r2SCAN+rVV10 predicts that Ba2Ni3 (P-3m1) has a barrier to sliding of 0.07 meV/Å² and a barrier to sliding, at the harder gap if there are two of 0.07 meV/Å².

DFT (r2SCAN) gives ZrTaNi6 (P-6m2) a volume of 12.4 Å³ per atom.